Computed values

| Crystal | System | Functional | Remark | Result |
|---|---|---|---|---|
| Mo (110), bare | reaction [C6H13S]* + MoCl5 → Cl* + [C6H13S]MoCl4* at a full inhibitor layer of hexanethiol (bound by HexSH → C6H13S* + ½ H2; 5.9 per nm²), less one molecule per cell,, slab cell with a surface area of 1.54 nm² | r2SCAN+rVV10 | the reference layer relaxed to a lower form | q_B(reacting S, TS) from Bader charge analysis -0.62 e; q_B(reacting Cl, TS) from Bader charge analysis -0.63 e |
| clean TiN(100) | reaction [C2H5S]* + Mo(CO)6 → [C2H5S]Mo(CO)5* + CO at a full inhibitor layer of ethanethiol (bound by EtSH → C2H5S* + ½ H2; 5.0 per nm²), slab cell with a surface area of 1.78 nm² | r2SCAN+rVV10 | an unconfirmed saddle; other bonds change too | q_B(reacting S, TS) from Bader charge analysis -0.49 e; q_B(reacting Mo, TS) from Bader charge analysis 1.48 e; q_B(reacting C, TS) from Bader charge analysis 1.11 e |
| Ru (0001), bare | reaction C6H5S* + H2O → PhSH + OH* at a full inhibitor layer of benzenethiol (bound by PhSH → C6H5S* + ½ H2; 1.9 per nm²), slab cell with a surface area of 1.57 nm² | r2SCAN+rVV10 | - | q_B(reacting S, TS) from Bader charge analysis 0.00 e; q_B(reacting O, TS) from Bader charge analysis -1.14 e; q_B(reacting H, TS) from Bader charge analysis 0.14 e |
| amorphous HfO2 with 6.7 F per nm² | reaction [C4H9S]* + Ru(tmm)(CO)3 → [C4H9S]Ru(tmm)(CO)2* + CO (Ru(tmm)(CO)3 = tricarbonyl(trimethylenemethane)ruthenium) at a full inhibitor layer of butanethiol (bound by BuSH + F* → C4H9S* + HF; 4.2 per nm²), 1.19 nm² cell | r2SCAN+rVV10 | an unconfirmed saddle; one patch of a glass that a learned potential made; the slab has a lower form | q_B(reacting S, TS) from Bader charge analysis -0.57 e; q_B(reacting Ru, TS) from Bader charge analysis 0.84 e; q_B(reacting C, TS) from Bader charge analysis 1.15 e |
| a-Si3N4 surface bearing 4.3 NH2 groups and 4.3 NH groups per nm² | reaction [C2H4S2]H* + Ru(EtCp)2 → [C2H4S2]Ru(EtCp)* + EtCpH (Ru(EtCp)2 = bis(ethylcyclopentadienyl)ruthenium) at a full inhibitor layer of 1,2-ethanedithiol (bound by ethanedithiol + NH2* → C2H5S2* + NH3; 3.4 per nm²), slab cell with a surface area of 1.16 nm² | r2SCAN+rVV10 | one patch of a glass that a learned potential made; the reference layer relaxed to a lower form; the slab has a lower form | q_B(reacting S, TS) from Bader charge analysis -0.30 e; q_B(reacting H, TS) from Bader charge analysis 0.20 e; q_B(reacting Ru, TS) from Bader charge analysis 0.67 e; q_B(reacting C, TS) from Bader charge analysis -0.14 e |
| Cu (111), bare | reaction C4H9S* → C4H8S + H* at a full inhibitor layer of diethyl sulfide (bound by Et2S → C4H9S* + ½ H2; 2.7 per nm²), slab cell with a surface area of 1.48 nm² | r2SCAN+rVV10 | - | q_B(reacting S, TS) from Bader charge analysis 0.03 e; q_B(reacting H, TS) from Bader charge analysis -0.15 e |